DFT results

r²SCAN-D4//ωB97X-D3(BJ) predicts that the dissociative (e,2e) reaction of gas-phase TiFCl leading to neutral TiCl and the F⁺ ion (remark: not checked against measurements) has a 0 K thermochemical limit for the reaction of 23.92 eV.

ωB97M-V without VV10//ωB97X-D3(BJ) predicts that gaseous Si(CF3)4 (name: tetrakis(trifluoromethyl)silane) has a magnitude of the dipole moment of 0.01 D.

r2SCAN meta-GGA gives an O atom (bonded to 3 In and 1 Zn; 2.95 Å from the defect) at an O vacancy holding one H (charge +1; as H on metal; the missing O was bonded to 2 In and 1 Zn; nearest metals In at 1.9 Å, In at 2.2 Å, Zn at 3.0 Å, Ga at 3.2 Å and In at 3.7 Å) in amorphous 3:1:1 indium-gallium-zinc oxide (remark: not checked against measurements; a learned potential made the glass; includes a lasting rearrangement of the glass; without the cell's charged background, about 0.2 eV higher per unit of positive charge; with the core hole its sign may differ) an initial-state O 1s core-level binding energy shift relative to the O average in the defect-free film of 0.22 eV and an O 1s binding energy shift in the initial-state approximation, relative to the same atom without the defect of -0.14 eV.

transition-state theory on optB88-vdW//r²SCAN+rVV10 gives the reaction Ru(dmbd)(CO)3 → C9H9O3Ru* + H* (by C-H scission; Ru(dmbd)(CO)3 = tricarbonyl(2,3-dimethylbutadiene)ruthenium) at a full inhibitor layer of 3-hexyne (bound by hexyne → C6H9* + ½ H2; 3.2 per nm²), less one molecule per cell, on Ru (0001), bare (1.57 nm² periodic slab, gas held at 10 Pa) (remark: not checked against measurements; a product has no bond to the surface, and might desorb; assumes that the H is carried off; with estimated vibrations) a log10 of the net rate per site in s⁻¹ at 150 °C, ignoring competing reactions of -12.9, a log10 of the net rate per site in s⁻¹ at 250 °C, ignoring competing reactions of -11.0 and a log10 of the net rate per site in s⁻¹ at 350 °C, ignoring competing reactions of -9.7.

transition-state theory on optB88-vdW//r²SCAN+rVV10 predicts that the reaction O-H* + WCl5 → O-WCl4* + HCl at a full inhibitor layer of (dimethylamino)trimethylsilane (bound by SiMe3(NMe2) + H* → SiC3H9* + C2H7N; 2.8 per nm²), less one molecule per cell, on amorphous SiO2 with 4.1 OH/nm² (1.45 nm² periodic slab, gas held at 10 Pa) (remark: not checked against measurements; from a constrained structure, not a true saddle; one patch of a glass that a learned potential made; the slab has a lower form; with estimated vibrations) has an Arrhenius activation energy for reaction from the adsorbed state (400 °C) of 0.76 eV, a log10(k/s⁻¹) from the adsorbed state at 400 °C of 7.6, a lg(k_rev/s⁻¹), T = 400 °C of 10.1 and a base-10 logarithm of the reactive sticking coefficient, 400 °C of -3.2.

harmonic transition-state theory on rev-vdW-DF2 gives RhH(PF3)3* ⟶ Rh(PF3)3* + H* at the Si-terminated (011) facet of RhSi (MnP structure type, lattice constants b < a < c) (remark: this method missed its lab check on barriers) a decadic logarithm of the forward rate coefficient in s⁻¹ at 200 °C of 13.0, a decadic logarithm of the forward rate coefficient in s⁻¹ at 300 °C of 13.0, a decadic logarithm of the forward rate coefficient in s⁻¹ at 400 °C of 13.1 and a log₁₀(k_−1/s⁻¹), reverse step, per site with θ = 1 for each reacting adsorbate, T = 300 °C of 10.6.

r²SCAN-D4/SMD//B3LYP-D4 gives the aqueous reaction CH3C(O)OOH + SiF3(SnH3) → CH3COOH + SiF3(OSnH3) (undissociated molecules at 1 mol/L in pure water, no explicit solvent) (remark: checked against only a few measurements) a ΔG of reaction (25 °C) of -464.8 kJ/mol.

PBEsol on r²SCAN geometries gives substitutional Ir on the Ta site in amorphous TaN (mean across local environments, one per site) (remark: not checked against measurements; a learned potential made the glass; some hops don't start from their lowest state; some hops differ from the host atom's; only 2 sites gave a value; sites were chosen for an easy hop of the host's atom) a solute–vacancy binding energy for an adjacent Ta vacancy (positive = attraction) of -0.41 eV and an excess activation energy of vacancy-mediated hopping over Ta's own (hop barrier difference less vacancy binding) of -0.53 eV.

PBEsol (partly with r²SCAN force constants) + T-matrix and Boltzmann transport gives an Al-for-Ge substitution (Al_Ge) in zinc blende Ge0.5Si0.5 (#216) (ordered structure, -1 charge state, defect concentration 1×10²⁰ cm⁻³, electron-phonon scattering neglected) (remark: the same calculation in r2SCAN missed its lab check on dopants that give free carriers; the real, disordered material conducts heat much less well) a lattice thermal conductivity at 300 K with defect scattering from the mass difference only of 81.6 W/(m·K) and a lattice thermal conductivity at 300 K with defect scattering from force-constant changes only of 85.0 W/(m·K).

r²SCAN-D4//ωB97X-D3(BJ) predicts that the gas-phase dissociative ionization e⁻ + C2HF3 → CF2=CH + F⁺ + 2 e⁻ (parent molecule: trifluoroethylene) has a 0 K thermochemical limit for the reaction of 22.51 eV.

transition-state theory on rev-vdW-DF2//r²SCAN+rVV10 gives HfCl4 adsorbed on a full inhibitor layer of butylphosphonic acid (bound by BuPO3H2 + OH* → PC4H10O3* + H2O; 3.3 per nm²), less one molecule per cell, on amorphous HfO2 with 6.7 OH/nm² (1.19 nm² of surface per supercell) (remark: not checked against measurements; one patch of a glass that a learned potential made; with estimated vibrations) an Arrhenius activation energy for molecular desorption (250 °C) of 1.50 eV, a base-10 logarithm of the rate constant for desorption of the intact molecule in s⁻¹ at 150 °C of 0.3, a base-10 logarithm of the rate constant for desorption of the intact molecule in s⁻¹ at 250 °C of 3.8 and a base-10 logarithm of the rate constant for desorption of the intact molecule in s⁻¹ at 350 °C of 6.1.

CCSD(T)//ωB97X-D3(BJ) predicts that the gas-phase insertion BBr3 + SiCl2 → BBr2SiBrCl2 (remark: the same calculation in ωB97M-V missed its lab check on activation energies; its basis overbinds saddles with such heavy atoms, so the barrier is probably too low) has a 298 K activation enthalpy for the singlet channel measured from the separated-reactant asymptote of 0.0 kJ/mol.

DFT (PBEsol) gives single-crystal magnesium with (0001) surface orientation an electron work function of 3.86 eV.

r2SCAN meta-GGA gives an interstitial H2 molecule in amorphous In-Ga-Zn oxide (In:Ga:Zn = 1:3:2) (remark: a learned potential made the glass; not checked against measurements) a SD across sites bordering voids of the minimum one-step dissociation barrier of H2 to M–H and OH (charge state 0) of 0.14 eV and a standard deviation of the lowest single-hop H2 migration barrier over void-adjacent sites in charge state 0 of 0.29 eV.

ωB97M-V/SMD//B3LYP-D4 predicts that the breaking of the Hf-O bond in a cluster model of HfO2, Hf(OH)3-OHf(OH)3, on reaction with OH⁻ in the aqueous phase (extra explicit H2O: 4, etchant: 1 mol/L, reaction type: hydrolysis) (remark: this method missed its lab check; the metal has fewer neighbors than in many solids, so may react far more easily than its film; the metal may hold too few waters; ωB97M-V's barriers on metals are below measured ones; forms with a further bridge, which can be much lower, were left out) has a Gibbs energy of activation at 25 °C taken as the largest increase from the reactants or any preceding minimum of 55.1 kJ/mol and a base-10 logarithm of the per-bond Eyring rate in s⁻¹ at 25 °C and an etchant concentration of 1 mol L⁻¹ of 3.1.

rev-vdW-DF2 predicts that the reaction cyclo[CCHCCHCH]* → CHCCHCHC* on N-terminated ε-TaN(10-11) (remark: not checked against measurements) has a reaction energy for separately adsorbed reactants and products of -0.22 eV.